Cd3ZnTe4 (I-42m) by r2SCAN+rVV10 → Cd c-axis RMS displacement at 298 K 0.149 Å, u_rms of Cd perpendicular to c at 298 K 0.149 Å, Zn c-axis RMS displacement at 298 K 0.137 Å, u_rms of Zn perpendicular to c at 298 K 0.140 Å, Te c-axis RMS displacement at 298 K 0.124 Å, u_rms of Te perpendicular to c at 298 K 0.125 Å
RbTbZnTe3 (Cmcm) by r2SCAN+rVV10 → Rb a-axis RMS displacement at 298 K 0.139 Å, root-mean-square displacement of rubidium atoms along b at 298 K 0.146 Å, Rb c-axis RMS displacement at 298 K 0.203 Å, Tb a-axis RMS displacement at 298 K 0.101 Å, root-mean-square displacement of terbium atoms along b at 298 K 0.137 Å, Tb c-axis RMS displacement at 298 K 0.109 Å